Calculated properties

[optPBE-vdW] Cl4 Po3 Te1 in No. 8: mean electron mass = 0.26 electron masses
[r2SCAN] Ag2 Cd1 Se2 Si1 Te2 in No. 5: mean electron mass = 0.11 electron masses
[GFN1-xTB (tight binding)] B3 N2 P1 in No. 155 (remark: doubtful): mean electron mass = 1.31 electron masses
[PBEsol] Al1 In1 Se2 Sr1 Te2 in No. 30: mean electron mass = 0.22 electron masses
[HSE06] Ge1 N1 O2 Y1 in No. 74: mean electron mass = 0.70 electron masses
[PBEsol] Ag1 Al1 Sc4 Se8 in No. 111: mean electron mass = 1.94 electron masses
[r2SCAN] calcium zirconium trioxide in No. 148: mean electron mass = 1.95 electron masses
[vdW-DF2] Al5 As2 P1 Sb2 in No. 44: mean electron mass = 0.16 electron masses
[rMS-RPBEl] Al1 Ca1 In1 O4 in No. 11: mean electron mass = 0.35 electron masses
[EV93] BaSr2Pb3Se4S2 in C2: mean electron mass = 0.31 electron masses
[TPSS] Li2 S1 Se2 Si1 in No. 44: mean electron mass = 0.44 electron masses
[r2SCAN] Mg6GeO8 in Fm-3m: mean electron mass = 0.38 electron masses
[HSE06] Cl4 Cs2 F2 Se1 in No. 139: mean electron mass = 0.94 electron masses
[r2SCAN] Na2Mg2SbP in P4mm, 1 + 1 superlattice: mean electron mass = 0.29 electron masses
[PBEsol] Ca1 I1 N1 Sr1 in No. 187: mean electron mass = 0.63 electron masses
[optPBE-vdW] MgNi2O3 in C2/m (remark: doubtful): mean electron mass = 1.56 electron masses
[optB88-vdW] Ge1 Pt2 Si1 Ti2 in No. 160: mean electron mass = 0.54 electron masses
[LDA] Au1 F1 Rb2 in No. 166: mean electron mass = 0.42 electron masses
[LDA+U] NaFeO6Br in P312: mean electron mass = 2.41 electron masses
[r2SCAN] Cu3 In2 O6 Sc1 in No. 12: mean electron mass = 0.62 electron masses
[AK13] NaAg3ZrTe4 in P-43m: mean electron mass = 1.80 electron masses
[LDA] Ag4 Br1 Cl3 in No. 38: mean electron mass = 0.22 electron masses
[r2SCAN+D4] Al2 As3 Ga4 P3 in No. 115: mean electron mass = 0.31 electron masses
[r2SCAN] LiLuAg2P2 in P-3m1 (remark: doubtful: the gap is so narrow that the bands may be inverted): mean electron mass = 0.22 electron masses
[PBEsol] Ag1 Al1 O8 Se2 in No. 12: mean electron mass = 0.46 electron masses
[HSE06] MgHgIn2F10 in P-1: mean electron mass = 0.53 electron masses
[PBEsol] Na2 Nb1 O6 Ta1 in No. 44: mean electron mass = 0.44 electron masses
[PBEsol] Mg1 Se3 Zn2 in No. 156: mean electron mass = 0.11 electron masses
[PBEsol] Rb3La3S3Te2Se in Cm (remark: doubtful): mean electron mass = 0.64 electron masses
[r2SCAN] Ag2 Mg1 Se4 Ti1 in No. 82 (remark: doubtful): mean electron mass = 1.09 electron masses
[TM] As1 Br2 Ca3 I1 in No. 123: mean electron mass = 0.35 electron masses
[PBEsol] Ba2 Ca1 Na3 P2 Sb1 in No. 38: mean electron mass = 0.35 electron masses